DFT results

| Compound | Space group | Case | Theory | Remark | Dipolar hyperfine constant T(¹⁸³W) (A∥ = A_iso + 2T) [MHz] |
|---|---|---|---|---|---|
| monoclinic ZrO2 | P21/c | W on Zr's site, charge 0, spin 1, about C1 symmetry, nucleus: W with 7 O at 2.02 to 2.20 Å, part of the defect and with the most spin | r²SCAN on HSE06 geometries | transition-metal guests' couplings missed their lab check; the orbital term is left out, and may be large; the isotropic part lacks core polarization; in a test radical the isotropic part was over 25% off the all-electron value | 8.26 |